Simulation summary

AlN, S-on-N substitution neighboring a B-on-Al substitution, Cs geometry, charge q = +1 by r²SCAN → ⟨d(B–N)⟩ over 3 N neighbors of the defect B 1.606 angstrom, total spin moment m_spin 0 Bohr magnetons